Simulation summary

- Sn2S3Se (No. 8), two-dimensional crystal, layer count 2: rev-vdW-DF2 (remark: doubtful) VBM depth below vacuum 6.62 eV
- gallium(I) tetrachloroaluminate (001) (No. 14), 4.7 Å thick layer: r²SCAN VBM depth below vacuum 7.36 eV
- Cu2InAlTe4 (100) (No. 82), 6.1 Å thick layer: PBEsol+D3(BJ) VBM depth below vacuum 4.79 eV
- VNbO4 (110) (No. 12), 11.0 Å thick layer: r²SCAN VBM depth below vacuum 4.85 eV
- LiBaP (11-20) (No. 194), 6.7 Å thick layer: PBEsol VBM depth below vacuum 3.01 eV
- Y3CuO6 (P-1), (110) surface, 8.6 Å film: r2SCAN+D3(BJ) VBM depth below vacuum 5.68 eV
- RbLiCdS2 (C2/m), (010) surface, 4.2 Å film: r2SCAN+D3(BJ)-ATM VBM depth below vacuum 5.01 eV
- zinc cyanamide (110) (No. 122), 15.5 Å thick layer: HISS VBM depth below vacuum 7.38 eV
- WMoO6 (No. 6), two-dimensional crystal, layer count 2: rev-vdW-DF2 (remark: doubtful) VBM depth below vacuum 7.87 eV
- LaLuO3 (R-3), (0001) surface, 10.2 Å film: HSE12s VBM depth below vacuum 3.63 eV
- copper(II) tantalate (100) (No. 44), 11.3 Å thick layer: r2SCAN+D3(BJ)-ATM VBM depth below vacuum 6.95 eV
- CaCuAs (110) (No. 109), 4.3 Å thick layer: HSE06 VBM depth below vacuum 4.24 eV